Compound & System & Method & Remark & Atomic magnetic moment of Be [μ_B] & Distance from Be to its nearest neighbor [Å] \\
\hline
Ru-site Be in amorphous Ru$_{70}$Ta$_{30}$ & averaged over sites & r2SCAN meta-GGA & a learned potential made the glass & 0 & 2.34 \\